| Formula | Space group | Functional | Remark | ΔE_f [eV/atom] |
|---|---|---|---|---|
| TiMoN2 | P3m1 | MACE-MPA-0 (machine-learned potential) | - | -1.0 |
| magnesium manganese oxide MgMn₄O₈ | R-3m | MS2 | doubtful: it includes the strain energy of another functional's geometry | -2.1 |